{"formula": "O interstitial near the amorphous Al2O3/amorphous InGaZnO4 interface", "case": "4.1 Å into the amorphous InGaZnO4 from interface 2, bonded to 1 Ga + 1 O + 1 Zn at charge 0, bonded to 1 Al + 2 In + 1 Zn at charge -2", "xc": "r²SCAN", "remark": "one site in one model; includes a wider rearrangement of the stack; not converged with the cell's size; its depth differs with its charge; the same calculation in HSE06 missed its lab check", "effective correlation energy U (negative for negative-U behavior), charge state -1 [eV]": -0.35}
{"formula": "interstitial H near the interface of SiO2 on Si(001) (model 2)", "case": "0.1 Å into the Si from interface 1, bonded to 2 Si at charge +1, bonded to 1 Si at charge -1", "xc": "r²SCAN", "remark": "one site in one model; includes a wider rearrangement of the stack; its rebonding leaves an atom further out short of a bond; its depth differs with its charge; the same calculation in HSE06 missed its lab check", "effective correlation energy U (negative for negative-U behavior), charge state 0 [eV]": -0.15}
{"formula": "an O vacancy near the interface of amorphous SiO2 on β-Ga2O3(010)", "case": "3.7 Å into the β-Ga2O3 from interface 1, at a site bonded to 3 Ga", "xc": "HSE06", "remark": "one site in one model; this method missed its lab check", "effective correlation energy U (negative for negative-U behavior), charge state +1 [eV]": -0.52}
{"formula": "H at an interstitial site near the interface between (11-20)-oriented 4H-SiC and its SiO2 overlayer", "case": "4.3 Å inside a-SiO2 from interface 1, coordinated by 1 O (q = +1) or 1 Si (q = -1)", "xc": "HISS", "remark": "one site in one model; its rebonding leaves an atom further out short of a bond; the H stays a proton, with its electrons on the stack's own atoms; not converged with the cell's size; the same calculation in HSE06 missed its lab check", "effective correlation energy U (negative for negative-U behavior), charge state 0 [eV]": -0.50}
{"formula": "near-interfacial V_Ge center in an Al2O3-on-Ge(001) stack", "case": "Ge region, 3.3 Å from its upper (001) boundary with Al2O3 (interface no. 1), 4 Ge in the site's first coordination shell", "xc": "HISS", "remark": "one site in one model; includes a wider rearrangement of the stack; the defect moves or rebonds away from this site; its rebonding leaves an atom further out short of a bond; not converged with the cell's size; a charge may be bound only by the small cell; the same calculation in HSE06 missed its lab check", "effective correlation energy U (negative for negative-U behavior), charge state 0 [eV]": 0.71, "effective correlation energy U (negative for negative-U behavior), charge state -1 [eV]": 0.19}
{"formula": "oxygen vacancy near the a-La2O3/a-SiO2 interface", "case": "interface 2, depth 3.3 Å into a-SiO2, 2 silicon neighbors", "xc": "r²SCAN", "remark": "one site in one model; a nearby site is lower; a lower state of another sort isn't counted; the same calculation in HSE06 missed its lab check", "effective correlation energy U (negative for negative-U behavior), charge state +1 [eV]": -0.81}
{"formula": "V_O near the HfSiO4/Si(001) interface", "case": "Si(001)/a-HfSiO4 interface 1, upper Si face, 0.8 Å inside the HfSiO4, site with 2 nearest-neighbor Si", "xc": "HISS", "remark": "one site in one model; a nearby site is lower; a lower state of another sort isn't counted; a lower structure may be missing; the same calculation in HSE06 missed its lab check", "effective correlation energy U (negative for negative-U behavior), charge state +1 [eV]": -0.40}
{"formula": "V_Ga near the SiO2/GaN(1-100) interface", "case": "1.5 Å deep in GaN, measured from interface 2, 4-fold coordinated by N", "xc": "TASK", "remark": "one site in one model; not converged with the cell's size; the same calculation in HSE06 missed its lab check", "effective correlation energy U (negative for negative-U behavior), charge state -2 [eV]": 0.96}
{"formula": "interstitial H near the interface of pseudomorphic Al0.5Ga0.5N on GaN(0001)", "case": "2.6 Å into the Al0.5Ga0.5N from interface 2, the N face, (000-1), of GaN against Al0.5Ga0.5N, bonded to 1 Ga + 1 N at charge +1, bonded to 1 Al + 2 Ga at charge -1", "xc": "TASK", "remark": "one site in one model; the same calculation in HSE06 missed its lab check", "effective correlation energy U (negative for negative-U behavior), charge state 0 [eV]": -2.00}
{"formula": "Zn substituting for Si near the a-SiO2/a-InGaZnO4 interface", "case": "interface 1, depth 1.1 Å into a-SiO2, 4 oxygen neighbors", "xc": "HISS", "remark": "one site in one model; includes a wider rearrangement of the stack; involves a charge at which the stack's own anions bond to each other; not converged with the cell's size; the same calculation in HSE06 missed its lab check", "effective correlation energy U (negative for negative-U behavior), charge state +1 [eV]": 0.52, "effective correlation energy U (negative for negative-U behavior), charge state 0 [eV]": 0.84, "effective correlation energy U (negative for negative-U behavior), charge state -1 [eV]": 0.08}
{"formula": "nitrogen substituting for oxygen in amorphous gallium zinc oxide with Ga:Zn = 1:5", "case": "on a fourfold-coordinated O site with Zn neighbors at 1.85, 1.94, 2.02 and 2.44 Å in the defect-free host", "xc": "r²SCAN", "remark": "a learned potential made the glass; not checked against measurements, and a related check on crystals missed; a single hole may be bound too weakly; one site in one model; includes a lasting rearrangement of the glass", "effective electron–electron correlation energy U [eV]": 0.06}
{"formula": "near-interfacial V_Si center in a Si4O5N2-on-Si(001) stack", "case": "3.4 Å into Si from interface 1, 4-fold Si-coordinated site", "xc": "TASK", "remark": "one site in one model; a nearby site is lower; a lower state of another sort isn't counted; a broken-symmetry spin state; the same calculation in HSE06 missed its lab check", "effective correlation energy U (negative for negative-U behavior), charge state +1 [eV]": 0.23, "effective correlation energy U (negative for negative-U behavior), charge state 0 [eV]": 0.73}
{"formula": "O_i near the Al2O3/GaN(0001) interface", "case": "interface 2: N-polar GaN (000-1) vs. amorphous Al2O3, site 5.1 Å inside the Al2O3, bonded to 2 Al + 1 O when charged 0, to 3 Al when charged -2", "xc": "HSE06", "remark": "one site in one model; the defect moves or rebonds away from this site; its depth differs with its charge; this method missed its lab check", "effective correlation energy U (negative for negative-U behavior), charge state -1 [eV]": -0.55}